Calculated properties

Within PBEsol ΔSCF on r2SCAN+rVV10 geometries, an F atom (in C5HF6O2; bonded to C; one of 6 alike) of reacted hexafluoroacetylacetone (enol) (split into C5HF6O2 (on Si) and H (on O)) on dried amorphous SiO2, with strained, exposed Si and 1.4 free OH per nm² (coverage 0.69 per nm²) (remark: not checked against measurements; one small patch, and a learned potential made the glass; the surface is metastable, as it has a lower form; other products may be lower) is found to have a core-level F 1s binding-energy shift relative to F bonded to C in gaseous Hhfac, a mean over 6 such atoms of -0.72 eV. Within PBEsol ΔSCF on r2SCAN+rVV10 geometries, an F atom (bonded to Nb; accepting an H bond from O; one of 5 alike) of intact adsorbed NbF5 on hydroxylated alpha-phase Al2O3 (0001) with 15.3 × 10¹⁴ bridging OH groups per cm² (surface coverage 0.73 nm⁻²) (remark: not checked against measurements; a bond of the surface opens; less sure, as electrons probably drifted into a level that the hole pulls down) is found to have a ΔBE F 1s vs. gaseous NbF5 reference averaged over 5 F atoms bonded to Nb of -2.90 eV.